DFT results

We ran r2SCAN on a Zn atom (bonded to 4 O; 3.64 Å from the defect) at an O vacancy (charge 0; the missing O was bonded to 4 Zn; nearest metals Zn at 1.6 Å, Zn at 1.7 Å, Zn at 1.8 Å, Zn at 2.5 Å and In at 3.0 Å) in a-In-Zn-O (cation ratio In:Zn = 1:5) (remark: not checked against measurements; a learned potential made the glass; it may ionize in a larger cell; with the core hole its sign may differ) and found that its Zn 1s BE shift (initial state only) vs. mean Zn BE of the defect-free film is 0.20 eV and its Zn 1s BE shift (initial state only, same atom, defective minus pristine) is -0.01 eV.